Simulation summary

AM05 run on Na₆In₂As₃P (Cm) finished: electron effective mass = 0.08 m0
r2SCAN run on AgAuCuTaTe₄ (P222) finished: electron effective mass = 0.86 m0
BLYP run on Li₂MgZnAs₂ (P4̄m2) finished: electron effective mass = 0.07 m0
LDA run on MgGaPO (Pca2₁) finished: electron effective mass = 0.22 m0
r2SCAN+D4 run on HHgCl₃ (P1̄) finished: electron effective mass = 0.60 m0
GLLB-SC run on MgCdGe2P3As (P1) finished: electron effective mass = 0.14 m0
BEEF-vdW run on BaCaY4O8 (F-43m) finished: electron effective mass = 0.47 m0
LDA+U run on La₂CCl₂ (P3̄m1) finished: electron effective mass = 0.51 m0
r2SCAN+D3(BJ)-ATM run on Cd3Zn2Te5 (Imm2) finished: electron effective mass = 0.10 m0
r2SCAN+D3(BJ) run on La₃YO₄Br₂I₂ (I4mm) finished: electron effective mass = 0.95 m0
TASK run on ScAs₃S₆ (R3m) finished: electron effective mass = 0.69 m0
r2SCAN run on LiTaNb₂O₈ (Cm) (remark: doubtful) finished: electron effective mass = 1.47 m0